First-principles data

With r2SCAN on HSE06 geometries, we obtain for the complex formed by Y at the Al position and a N monovacancy in aluminum nitride (charge 0, spin 1/2, about Cs symmetry, nucleus: Al with 3 N at 1.87 to 1.92 Å, 2.93 Å from the atom with the most spin) (remark: the isotropic part lacks core polarization) a ²⁷Al isotropic hyperfine coupling constant of 294 MHz and a ²⁷Al dipolar hyperfine coupling b (A_∥ = a_iso + 2b) of 24.8 MHz.
With DD-PBE0 on HSE06 geometries, we obtain for the complex formed by Ca at the Al position and F at the O position in corundum (aluminum oxide) (charge -1, spin 1/2, about C1 symmetry, nucleus: Al with 5 O at 1.81 to 2.04 Å, 2.72 Å from the atom with the most spin) (remark: this charge is never the stable one; the isotropic part lacks core polarization) a ²⁷Al isotropic hyperfine coupling constant of 131 MHz and a ²⁷Al dipolar hyperfine coupling b (A_∥ = a_iso + 2b) of 8.49 MHz.